Q: What does rev-vdW-DF2 give for HCOOH* dissociation to HCOO* + H* on F/Ir(111) with 11.6 F atoms/nm² (1.03 nm² surface supercell) (remark: this method missed its lab check on clean surfaces' barriers; the barrier may be too high, as the path starts above the reactants' lowest state; any barrier to entering the layer is left out)?
A: The energy of the activated complex relative to the reactant in the gas phase is -0.70 eV.

Task: estimate the scalar-relativistic r2SCAN result for the isolated neutral Ti–Au diatomic system (lowest-energy electronic solution found, vs. two non-interacting atoms) (remark: not checked against measurements; r2SCAN's free Ti atom has a configuration that isn't the lowest in CCSD(T)).
Answer: interaction energy at a separation of 1 Å 155.1 eV, interaction energy at a separation of 1.1 Å 97.12 eV, interaction energy at a separation of 1.2 Å 61.16 eV, interaction energy at a separation of 1.3 Å 38.67 eV, interaction energy at a separation of 1.4 Å 24.14 eV and interaction energy at a separation of 1.5 Å 14.82 eV

Q: What does r2SCAN+rVV10 give for bis(ethylcyclopentadienyl)ruthenium adsorbed on a full inhibitor layer of butylphosphonic acid (bound by BuPO3H2 + OH* → PC4H10O3* + H2O; 5.6 per nm²), less one molecule per cell, on Cu2O(100) with 5.6 bridging OH per nm² (a model of copper's native oxide) (1.43 nm² cell) (remark: the reference layer relaxed to a lower form)?
A: The shortest H(molecule)–H(inhibitor) distance is 2.09 Å, the vertical position of the precursor's Ru atom relative to the topmost non-hydrogen atom of the unperturbed layer, positive above is 1.2 Å and the net Bader charge on the adsorbed molecule is 0.01 e.

Task: estimate the LAK on r2SCAN geometries result for an O atom (bonded to 2 Ga and 1 Zn; 2.53 Å from the defect) at an O vacancy holding one H (charge +1; as H on metal; the missing O was bonded to 3 In and 1 Ga; nearest metals In at 2.1 Å, Ga at 2.2 Å, In at 2.3 Å, In at 2.7 Å and Zn at 3.0 Å) in amorphous phase of In-Ga-Zn-O with 4:1:1 cation stoichiometry (remark: such values missed their lab check; a learned potential made the glass).
Answer: C_Q(¹⁷O) 4.49 MHz